DFT results

With HSE06 hybrid DFT, we obtain for Co substituting for Mn (site 1 of 2) in WMn2 (space group P63/mmc) (4.17% Co) a DOS within ~0.4 eV of E_F of 0.763 states/eV per atom. With HSE06 hybrid DFT, we obtain for cubic HfCu₄Al (space group F4̄3m, #216) a DOS within ~0.4 eV of E_F of 0.351 states/eV per atom. Calculations on a (110) film of Ta₂NbRu₂Cu (t ≈ 8 Å, outermost Ru atoms replaced with Ir) with DFT (PBEsol) yield a calculated VBM–CBM gap of 0.00 eV. Calculations on the (101̄1) surface of hexagonal LiCo₆Ge₆ (space group P6/mmm, #191) (t_film = 7.5 Å) with SOGGA yield a workfunction of 4.88 eV.